DFT results

According to r2SCAN+rVV10, ordered RbNaSnSbBr$_{0.5}$Cl$_{0.5}$ [R3m] (temperature: 300) has a largest principal value of the r2SCAN BTE lattice thermal conductivity tensor at room temperature of 1.05 W/m·K, an average LTC at room temperature excluding isotope scattering, from r2SCAN Boltzmann transport calculations of 0.90 W/m·K, a 4ph scattering rate Γ$_{4ph}$ normalised by the total rate for heat-carrying modes at room temperature (BTE with r2SCAN force constants) of 13.2 %, a phonon mean free path at which the normalized cumulative κ$_{L}$ reaches 0.5 (BTE with r2SCAN, T = 300 K) of 9.0 nm, a lattice thermal conductivity along the a axis at room temperature from the Boltzmann transport equation with r2SCAN of 1.05 W/m·K and a κ$_{lat}$,b (300 K, BTE, r2SCAN) of 1.05 W/m·K.

At the r2SCAN+U level, Cu3Mn3O8 [P43212] shows a bulk elastic modulus of 168 GPa.

At the HSE06, on the structure from r2SCAN, of the electrons alone, at long wavelengths level, trirutile Ta$_{2}$VO$_{6}$ shows an index of refraction (n) of 2.414 and a birefringence Δn of 0.259.

At the r²SCAN level, Rb$_{4}$Au$_{3}$Br [Im$\bar{3}$m] (temperature: 300, carriers: holes, doping: 19) shows a ratio of the maximum p-type power factor along the best axis to the worst-axis power factor at the same carrier concentration (AMSET, 300 K) of 1.0, a maximum p-type thermoelectric figure of merit at room temperature (assumed κ$_{L}$) of 0.09, a DP constant for holes of 1.0 eV, an ion-clamped dielectric constant passed to AMSET of 4.5 and a static dielectric constant used in AMSET of 8.2.

According to r²SCAN, Ni2GaAl2 [P-3m1] has a calculated density of 5.94 g/cc, a formation energy with respect to competing phases of -8 meV per atom, a cohesive energy E$_{c}$ of 4.45 eV/atom and a DOS at the Fermi level of 0.23 per eV per atom.

According to r²SCAN, the (0001) surface of Ti3SiC2 [P63/mmc] has a specific surface energy of 2.77 J m-2.

According to a model fitted to full electron-phonon transport (PBEsol, on bands fitted to HSE06's, with spin-orbit coupling), NaBaHgBi [F$\bar{4}$3m] (carriers: holes) (remark: not converged) has a highest direction-averaged hole power factor (PF), modeled by a fit to full matrix elements of 78 μW/(cm K²).

According to r²SCAN, zircon-type scandium orthovanadate has a high-frequency dielectric constant ε$_{∞}$ (r2SCAN) of 4.66.

According to r²SCAN, Hf$_{5}$VC$_{6}$ [C2/m] has a calculated density of 11.81 g/cc, a formation energy with respect to competing phases of 82 meV per atom, a cohesive energy E$_{c}$ of 7.77 eV/atom and a DOS at the Fermi level of 0.23 per eV per atom.

At the r2SCAN+U level, CuBe$_{3}$AlO$_{5}$ [P3m1] shows a formation enthalpy of -2.77 eV/atom.

According to r²SCAN, the ordered Mg$_{0.5}$Cd$_{0.5}$SiAs$_{2}$(101) surface [I$\bar{4}$] has a specific surface energy of 0.83 J m-2.

According to r²SCAN, zinc-blende beryllia has a shear modulus μ of 166 GPa and an elastic modulus (E) of 399 GPa. Experimentally, BeO (P63mc) has a Young's modulus of 310 GPa (ceramic). Experimentally, BeO (bromellite, P63mc) has a shear modulus of 161.8 GPa (ultrasonic).

According to r²SCAN, the (110) surface of Ca4ZrTi3Si4O20 [P-1] has a valence band maximum below the vacuum level of 6.73 eV.

According to r²SCAN, LiErHg$_{2}$ [Fm$\bar{3}$m] has a volume per atom of 21.3 A^3/atom.

According to Boltzmann equation in r2SCAN+rVV10, Hg$_{2}$GaTe$_{3}$I [Pmn2$_{1}$] (temperature: 300) has a direction-averaged lattice thermal conductivity κ$_{L}$ at room temperature from dispersion-corrected r2SCAN of 0.58 W/m·K, a 300 K lattice thermal conductivity (LTC) in the lowest-κ direction from r2SCAN Boltzmann transport calculations of 0.50 W/m·K, a max/min LTC anisotropy at room temperature (DFT-r2SCAN + BTE) of 1.27, a mean fractional phonon linewidth at room temperature from r²SCAN Boltzmann transport calculations of 3.39 % and a coherence fraction κ$_{C}$/(κ$_{P}$ + κ$_{C}$) at room temperature from r2SCAN BTE calculations of 10.51 %.

At the r²SCAN level, BaOs$_{2}$Si$_{2}$ [Fddd] shows a bulk elastic modulus of 131 GPa.

According to HSE06, ecandrewsite (zinc metatitanate) has a formation enthalpy of -2.53 eV/atom. Measurements on it find a formation enthalpy of -309.1 kcal/mol (298 K).

According to HSE06, Ba$_{3}$SrGa$_{3}$Al$_{3}$O$_{12}$Te [R3] (temperature: 300) has a 4-phonon scattering normalised by total scattering for heat-transporting modes at room temperature (phonon Boltzmann equation, HSE06 hybrid DFT) of 13.1 % and a Λ$_{50}$ at room temperature (phonon BTE, HSE06) of 13.7 nm.

At the HSE06 level, NbMoO$_{4}$ [P$\bar{4}$2$_{1}$m] shows a calculated energy gap of 1.47 eV.

At the r2SCAN+rVV10 level, PbBi$_{8}$Sb$_{4}$As$_{3}$ [R3m] shows a magnetic moment of 0.00 μB per atom.

At the HSE06 level, CaPbSnTe$_{3}$ [Imm2] shows a calculated energy gap of 1.26 eV.

According to r2SCAN+rVV10, harmonic, Sc2OSe2 [C2/m] has a lowest optical phonon frequency ω$_{opt}$(Γ) in r2SCAN (< 0 if imaginary) of 63 1/cm, a r2SCAN maximum zone-center phonon frequency without the nonanalytic correction of 593 1/cm, a r2SCAN frequency of the softest cell-doubling mode (imaginary shown as negative) of 30 1/cm, a r2SCAN imaginary soft-mode frequency (most negative value, 0 if none) of 0 1/cm, a phonon cutoff frequency from r2SCAN of 662 1/cm and a mode-averaged phonon frequency ω$_{avg}$ from the r2SCAN meta-GGA of 231 1/cm.

At the r2SCAN, from the Fermi surface level, D022-TiGa$_{3}$ shows a mean plasma energy ħω_p of 4.83 eV.

At the Boltzmann equation in r2SCAN level, ZnCoS2 [P-4m2] (remark: without scattering by spins) shows a max/min LTC anisotropy at room temperature (DFT-r2SCAN + BTE) of 1.16, a 300 K lattice thermal conductivity (LTC) in the lowest-κ direction from r2SCAN Boltzmann transport calculations of 31.42 W/m·K and an average κ$_{L}$ (r2SCAN, 300 K) of 34.8 W/m·K.